First-principles data

Task: estimate the GW (G0W0 from r2SCAN) result for BiCaO2I (space group #107).
Answer: theoretical widest gap near the Fermi level 3.360 eV and theoretical gap between filled and empty levels 3.360 eV

Task: estimate the HSE06 result for Cu6As2PS7 (space group Cc) (middle pair) (remark: doubtful: it includes the strain energy of another functional's geometry).
Answer: interaction energy of the pair (negative for attraction) -0.105 eV

Task: estimate the HSE06 result for the (100) face of In2Pd7Ba3 (space group #12) (14.0 Å thick film).
Answer: density of states within about 0.2 eV of the Fermi level 0.403 states/eV per atom

Task: estimate the vdW-DF-cx result for the V_As^{0} defect (site 1 of 2) in K2As3 (space group #69) (30-atom supercell, K-rich conditions) (remark: doubtful: it includes the strain energy of another functional's geometry).
Answer: formation energy 0.3 eV

Task: estimate the HSE06 result for the Sc_Ba defect in barium yttrium oxide (space group #63) (on 1 of 4 sublattice sites).
Answer: substitution energy 1.1 eV

Task: estimate the r²SCAN result for a neutral Mo-on-W antisite in Cr2WMoC4 (space group Pmm2) (32-atom cell).
Answer: density of states within about 0.4 eV of the Fermi level 0.279 states/eV per atom

Q: What does MS-B86bl give for InTa3B2 (space group #194)?
A: The density of states within about 0.4 eV of the Fermi level is 0.286 states/eV per atom.

Q: What does HSE06 give for SrTa4O11 (space group P6322)?
A: The theoretical widest gap near the Fermi level is 5.096 eV and the theoretical gap between filled and empty levels is 5.096 eV.

Q: What does r2SCAN+D3(BJ)-ATM+SOC give for a freestanding sheet of Pt4HfS4Se6 (space group #8) (2-layer) (remark: doubtful)?
A: The electron affinity is 4.8 eV.

Q: What does r2SCAN+D4 give for Cu2SiSe3 (space group #36)?
A: The hole mass (harmonic mean over directions) is 0.688 m_e.

Task: estimate the GGA-PBEsol result for Zn3NiRh2 (space group #164).
Answer: bulk modulus 192 GPa

Q: What does MACE-MPA-0 (machine-learned potential) give for NbTaN2 (space group #187)?
A: The formation energy is -1.1 eV/atom.

Q: What does rVV10 give for a freestanding sheet of SbSeCl (space group #11) (3-layer)?
A: The electron effective mass is 0.24 m_e.

Task: estimate the HSEsol result for the V_Sc^{0} defect in In5PdSc (space group #123) (supercell size: 28 atoms).
Answer: density of states within about 0.4 eV of the Fermi level 0.297 states/eV per atom

Q: What does MS-B86bl give for the (110) surface of VPd2Zn (space group P4/mmm) (7.7 Å film)?
A: The work function is 4.3 eV.

Q: What does SOGGA11 give for the Hf_Y defect in Ga7PdY2 (space group #21) (on 1 of 6 sublattice sites)?
A: The density of states within about 0.4 eV of the Fermi level is 0.321 states/eV per atom.